DFT results

SrCo2Ga3Al6 (P6/mmm, #191) / r²SCAN / magnetic moment per atom: 0.0 μ_B/atom
Li2ThP2 (P-3m1, #164) / HSE06+D3 / magnetic moment per atom: 0.0 μ_B/atom